Simulation summary

Ag₇Al(201) slab (space group P4/mmm), slab: large / the study of adsorption in BEEF-vdW (on RPBE's structures) / standard deviation σ_BEEF of the binding energy of adsorbed H₂O 0.25 eV / standard deviation σ_BEEF of the binding energy of adsorbed NH₃ 0.26 eV / BEEF-vdW ensemble uncertainty in the adsorption energy difference between H₂O and NH₃ 0.03 eV